Simulation summary

tetragonal Al₄Ru₅Mn (P4/mmm), neutral antisite Mn on the Al sublattice (Mn_Al) (site 2 of 2), 40-atom cell by PBEsol (remark: doubtful) → M_tot per cell 11.04 Bohr magnetons
rhombohedral Cu₃AgNi (R3m) by PBEsol → elastic stiffness c13 105.1 GPa, elastic stiffness c33 269.9 GPa, elastic stiffness c44 48.34 GPa, maximum atom-resolved spin moment 0.180 Bohr magnetons, Poisson's ratio ν_H in the Hill approximation 0.343, longitudinal sound velocity v_l (polycrystalline) 4.999 km s⁻¹
Nb7Mo (I4/mmm), (100) surface, 11.5 Å film by r2SCAN → average distance from each atom to its closest neighbor 2.771 Å, slab thickness d between the centres of the outermost atoms 9.183 Å, shortest interatomic distance 2.707 Å
monoclinic Ge₂Se₃ (C2/m) by SCAN+rVV10 → density of states within about 0.4 eV of the Fermi energy 0.435 states/eV per atom
triclinic Cd₂Ag₃LiGe₂Se₆Te₂ (P1) by PBEsol → energy of mixing ΔE_mix (reference states: Li₂CdGeSe₃Te and Ag₂CdGeSe₃Te, both in space group Cm) -0.574 meV per atom
rhombohedral Zn₃Mg₄ (R3̄), Ag at the Mg position (Ag_Mg) (next to 8 Mg and 6 Zn), 1 in 16 by PET-OMat-S (machine-learned potential) → ΔE_sub -0.6 eV
orthorhombic Cu₃Ag₂Pt (Pmmm), Cd at the Ag position (Cd_Ag), 1 in 12 by WC (remark: doubtful: it includes the strain energy of another functional's geometry) → ΔE_sub -0.5 eV
orthorhombic Hg₂CdS₂Se(010) slab (Cmc2₁), 7.3 Å film by N12-SX → calculated energy band gap 1.8 eV